DFT results

1. OH-terminated a-SiO$_{2}$, 4.1 OH/nm², etch step (*O)SiF3 + H2O(g) → *OH + SiF3(OH)(g) (H2O breaking the last Si-O back bond; once the site has reacted with 1 HF), initial first coordination shell of one Si: F at 1.56, 1.57, 1.57 Å and O at 1.59 Å, in-plane cell area 1.45 nm²: RPBE//r2SCAN+rVV10 (remark: r2SCAN+rVV10 missed its lab check on barriers; a higher saddle may lie on the way; one patch of a glass that a learned potential made; one site of one small amorphous model; the surface is metastable, as it has a lower form) ΔE‡ relative to the adsorbed state 1.33 eV, TS energy relative to separated reactants 0.92 eV, reverse barrier height referenced to the adsorbed products 1.27 eV
2. otherwise Br-passivated Si(001)-2×1 surface, reaction Si2H6(g) → SiH3* + SiH3* (dissociative adsorption) at the two atoms of one dimer (bare Si and bare Si), in-plane supercell area 2.36 nm²: r2SCAN+rVV10 (remark: this method missed its lab check on barriers) transition-state energy relative to the adsorbed state 0.72 eV, transition state energy with respect to the isolated reactants 0.12 eV, reverse barrier 2.64 eV, overall barrier height, largest energy difference between any state and a later, higher one 0.72 eV